{"compound": "L21 MnCo2Al", "system": "-0.8% biaxial strain in the (001) plane", "method": "HSE06", "average DOS within approximately ±0.2 eV of the Fermi level [states/eV per atom]": 0.465, "spin polarization around the Fermi energy [%]": -43.80, "largest atomic spin magnetic moment [Bohr magnetons]": 3.919}
{"compound": "Ga1 Ge5", "space_group": "P-3m1, no. 164", "method": "PBEsol", "average DOS within approximately ±0.2 eV of the Fermi level [states/eV per atom]": 0.460, "orientationally averaged unscreened plasma frequency [eV]": 11.53, "ab-plane unscreened plasma frequency [eV]": 11.82, "ω_p ∥ c [eV]": 10.91, "bulk resistivity × MFP, directional mean [10⁻¹⁶ Ω m²]": 5.482, "resistivity–mean free path product in the basal plane [10⁻¹⁶ Ω m²]": 5.134}
{"compound": "Co1 In2", "space_group": "I4/mcm, no. 140", "method": "PBEsol", "remark": "doubtful", "average DOS within approximately ±0.2 eV of the Fermi level [states/eV per atom]": 0.719}
{"compound": "Al3 Ni1 Ti2", "space_group": "R-3m, no. 166", "system": "on the lattice of Ti2PdAl3", "method": "PBEsol", "average DOS within approximately ±0.2 eV of the Fermi level [states/eV per atom]": 1.130}
{"compound": "Ga2 Ir2 La1", "space_group": "I4/mmm, no. 139", "method": "HSE06", "average DOS within approximately ±0.2 eV of the Fermi level [states/eV per atom]": 0.372}
{"compound": "Hg1 Mn1 S2", "space_group": "Pmc21, no. 26", "method": "LDA", "remark": "not the ground state", "average DOS within approximately ±0.2 eV of the Fermi level [states/eV per atom]": 0.077, "spin polarization around the Fermi energy [%]": 6.67, "largest atomic spin magnetic moment [Bohr magnetons]": 4.188}
{"compound": "Au1 La1 Pd1 Zn1", "space_group": "R3m, no. 160", "method": "LDA", "average DOS within approximately ±0.2 eV of the Fermi level [states/eV per atom]": 0.480, "mean carrier speed at the Fermi energy [10⁵ m/s]": 5.770}
{"compound": "N1 Ti6", "space_group": "P-31m, no. 162", "system": "+1.5% biaxial strain in the (0001) plane", "method": "MS2", "average DOS within approximately ±0.2 eV of the Fermi level [states/eV per atom]": 0.758}
{"compound": "Al5 Nb1", "space_group": "Cm, no. 8", "method": "HSE06", "average DOS within approximately ±0.2 eV of the Fermi level [states/eV per atom]": 0.300}
{"compound": "Nb2 S1", "space_group": "P4/nmm, no. 129", "method": "r²SCAN+D3(BJ)", "average DOS within approximately ±0.2 eV of the Fermi level [states/eV per atom]": 0.613}
{"compound": "Al1 Ga1 La1 Y1", "space_group": "Amm2, no. 38", "method": "HSE06", "average DOS within approximately ±0.2 eV of the Fermi level [states/eV per atom]": 0.529, "mean carrier speed at the Fermi energy [10⁵ m/s]": 2.955, "isotropic shear modulus μ (Hill approximation) [GPa]": 35.92, "Young's modulus E in the Hill approximation [GPa]": 88.78, "Poisson's ratio from the Hill-averaged bulk and shear moduli": 0.236, "longitudinal sound velocity v_l (polycrystalline) [km s⁻¹]": 4.571}
{"compound": "WIr", "space_group": "I41/amd", "method": "r²SCAN+rVV10", "average DOS within approximately ±0.2 eV of the Fermi level [states/eV per atom]": 0.742, "mean carrier speed at the Fermi energy [10⁵ m/s]": 5.097}
{"compound": "C3 Si2 Ta1", "space_group": "P3m1, no. 156", "system": "+1% uniaxial strain along [0001]", "method": "r2SCAN", "average DOS within approximately ±0.2 eV of the Fermi level [states/eV per atom]": 0.357, "E_strained − E_unstrained [meV/atom]": 1.541, "uniaxial stress (tension positive) [GPa]": 4.128}
{"compound": "HfCuZn", "space_group": "P-6m2", "method": "HSE06", "average DOS within approximately ±0.2 eV of the Fermi level [states/eV per atom]": 0.566, "mean carrier speed at the Fermi energy [10⁵ m/s]": 5.211}
{"compound": "Ge1 Hf2", "space_group": "I4/mcm, no. 140", "method": "PBEsol", "average DOS within approximately ±0.2 eV of the Fermi level [states/eV per atom]": 0.389}
{"compound": "Au2 Cu1 In1 Ni1", "space_group": "P3m1, no. 156", "method": "LDA", "average DOS within approximately ±0.2 eV of the Fermi level [states/eV per atom]": 0.550}